DFT results

According to r2SCAN meta-GGA, the recoil ejection of NH2 from the surface of Si(100)-(2×1), with one NH2 and one H on each dimer, and every NH2 on the same side of the row (kick along the outward normal to the group NH2 as a whole, which has 1 N-Si bond to the surface and whose N lies 0.61 Å below the highest atom, 1.18 nm² cell at 0 K) (remark: this method missed its lab check on differences between elements' cohesive energies) has a frozen-atom removal energy (to take neutral NH2 far away with every atom frozen) of 3.86 eV.